rev-vdW-DF2 with spin-orbit coupling gives a 5-layer stack of BN in Ab Ba Ab Ba Ab stacking (sites lettered from the bottom, anions in capitals) (remark: not checked against measurements) an average electrostatic potential at the atoms of layer 2 relative to those of layer 1 (layers numbered from the bottom) of 28.6 mV, an average electrostatic potential at the atoms of layer 3 relative to those of layer 2 (layers numbered from the bottom) of 1.6 mV, an average electrostatic potential at the atoms of layer 4 relative to those of layer 3 (layers numbered from the bottom) of -1.6 mV and an average electrostatic potential at the atoms of layer 5 relative to those of layer 4 (layers numbered from the bottom) of -28.6 mV.
optB86b-vdW predicts that a 4-monolayer-thick MoSe₂ film with AbA BcB CaC BcB stacking order (sites lettered from the bottom, anions in capitals) (remark: not checked against measurements) has an average electrostatic potential at the atoms of layer 2 relative to those of layer 1 (layers numbered from the bottom) of -42.2 mV, an average electrostatic potential at the atoms of layer 3 relative to those of layer 2 (layers numbered from the bottom) of -49.7 mV and an average electrostatic potential at the atoms of layer 4 relative to those of layer 3 (layers numbered from the bottom) of 39.4 mV.
rev-vdW-DF2 with spin-orbit coupling gives a 3-layer stack of H-MoTe2 in AbA BcB CaC stacking (sites lettered from the bottom, anions in capitals) (remark: not checked against measurements) an average electrostatic potential at the atoms of layer 2 relative to those of layer 1 (layers numbered from the bottom) of -49.7 mV and an average electrostatic potential at the atoms of layer 3 relative to those of layer 2 (layers numbered from the bottom) of -65.6 mV.
LDA gives a stack of α-In2Se3 (fourfold side down), α-In2Se3 (fourfold side up) and α-In2Se3 (fourfold side down) (bottom to top) in AbBcA BaCcB CaAbC stacking (sites lettered from the bottom, anions in capitals) (remark: not checked against measurements) an average electrostatic potential at the atoms of layer 2 relative to those of layer 1 (layers numbered from the bottom) of 43.8 mV and an average electrostatic potential at the atoms of layer 3 relative to those of layer 2 (layers numbered from the bottom) of -39.3 mV.
rev-vdW-DF2 predicts that AbA/CaC/AbA-stacked 3-layer MoS₂ (sites lettered from the bottom, anions in capitals) (remark: not checked against measurements) has an average electrostatic potential at the atoms of layer 2 relative to those of layer 1 (layers numbered from the bottom) of 70.1 mV and an average electrostatic potential at the atoms of layer 3 relative to those of layer 2 (layers numbered from the bottom) of -70.1 mV.
optB86b-vdW gives a 5-layer stack of WSe2 in AbA BcB AbA BaB CbC stacking (sites lettered from the bottom, anions in capitals) (remark: not checked against measurements) an average electrostatic potential at the atoms of layer 2 relative to those of layer 1 (layers numbered from the bottom) of -39.2 mV, an average electrostatic potential at the atoms of layer 3 relative to those of layer 2 (layers numbered from the bottom) of 48.1 mV, an average electrostatic potential at the atoms of layer 4 relative to those of layer 3 (layers numbered from the bottom) of 1.5 mV and an average electrostatic potential at the atoms of layer 5 relative to those of layer 4 (layers numbered from the bottom) of 40.3 mV.
HSE06 on r²SCAN+rVV10 geometries gives a 5-layer stack of WS2 in AbA CaC AbA CaC AbA stacking (sites lettered from the bottom, anions in capitals) (remark: not checked against measurements) an average electrostatic potential at the atoms of layer 2 relative to those of layer 1 (layers numbered from the bottom) of 54.0 mV, an average electrostatic potential at the atoms of layer 3 relative to those of layer 2 (layers numbered from the bottom) of -48.3 mV, an average electrostatic potential at the atoms of layer 4 relative to those of layer 3 (layers numbered from the bottom) of 48.3 mV and an average electrostatic potential at the atoms of layer 5 relative to those of layer 4 (layers numbered from the bottom) of -54.0 mV.
r²SCAN+rVV10 gives a 3-layer stack of GaSe in AbbA BccB AbbA stacking (sites lettered from the bottom, anions in capitals) (remark: not checked against measurements) an average electrostatic potential at the atoms of layer 2 relative to those of layer 1 (layers numbered from the bottom) of -11.8 mV, an interlayer electron transfer from layer 1 up to layer 2 of 0.62 ×10¹² cm⁻², an average electrostatic potential at the atoms of layer 3 relative to those of layer 2 (layers numbered from the bottom) of 11.8 mV and an interlayer electron transfer from layer 2 up to layer 3 of -0.62 ×10¹² cm⁻².
LDA gives a 4-layer stack of InSe in AbbA CaaC AccA CaaC stacking (sites lettered from the bottom, anions in capitals) (remark: not checked against measurements) an average electrostatic potential at the atoms of layer 2 relative to those of layer 1 (layers numbered from the bottom) of 33.3 mV, an average electrostatic potential at the atoms of layer 3 relative to those of layer 2 (layers numbered from the bottom) of -3.5 mV and an average electrostatic potential at the atoms of layer 4 relative to those of layer 3 (layers numbered from the bottom) of -19.4 mV.
r²SCAN+rVV10 predicts that a 3-layer stack of WSi2N4 in AbBcBbA CaAbAaC AcCbCcA stacking (sites lettered from the bottom, anions in capitals) (remark: not checked against measurements) has an average electrostatic potential at the atoms of layer 2 relative to those of layer 1 (layers numbered from the bottom) of -124.2 mV, an interlayer electron transfer from layer 1 up to layer 2 of 2.70 ×10¹² cm⁻², an average electrostatic potential at the atoms of layer 3 relative to those of layer 2 (layers numbered from the bottom) of -5.2 mV and an interlayer electron transfer from layer 2 up to layer 3 of 0.00 ×10¹² cm⁻².
HSE06 on r²SCAN+rVV10 geometries predicts that a 3-layer stack of MoSi2N4 in AbBcBbA BaAcAaB AbBcBbA stacking (sites lettered from the bottom, anions in capitals) (remark: not checked against measurements) has an average electrostatic potential at the atoms of layer 2 relative to those of layer 1 (layers numbered from the bottom) of 6.0 mV and an average electrostatic potential at the atoms of layer 3 relative to those of layer 2 (layers numbered from the bottom) of -6.0 mV.
r²SCAN+rVV10 gives a nanosheet of GaS with 3 quadruple layers arranged as AbbA BccB CaaC (sites lettered from the bottom, anions in capitals) (remark: not checked against measurements) an average electrostatic potential at the atoms of layer 2 relative to those of layer 1 (layers numbered from the bottom) of -4.6 mV, an interlayer electron transfer from layer 1 up to layer 2 of 0.49 ×10¹² cm⁻², an average electrostatic potential at the atoms of layer 3 relative to those of layer 2 (layers numbered from the bottom) of -15.9 mV and an interlayer electron transfer from layer 2 up to layer 3 of 0.54 ×10¹² cm⁻².
optB86b-vdW gives a stack of α-In2Se3-type Ga2Se3 (fourfold side down), α-In2Se3-type Ga2Se3 (fourfold side up) and α-In2Se3-type Ga2Se3 (fourfold side down) (bottom to top) in AbBcA BaCcB CaAbC stacking (sites lettered from the bottom, anions in capitals) (remark: not checked against measurements) an average electrostatic potential at the atoms of layer 2 relative to those of layer 1 (layers numbered from the bottom) of 52.9 mV and an average electrostatic potential at the atoms of layer 3 relative to those of layer 2 (layers numbered from the bottom) of -33.5 mV.
rev-vdW-DF2 predicts that a stack of α-In2Se3-type In2S3 (fourfold side down), α-In2Se3-type In2S3 (fourfold side up) and α-In2Se3-type In2S3 (fourfold side down) (bottom to top) in AbBcA BaCcB CaAbC stacking (sites lettered from the bottom, anions in capitals) (remark: not checked against measurements) has an average electrostatic potential at the atoms of layer 2 relative to those of layer 1 (layers numbered from the bottom) of 16.5 mV and an average electrostatic potential at the atoms of layer 3 relative to those of layer 2 (layers numbered from the bottom) of -4.8 mV.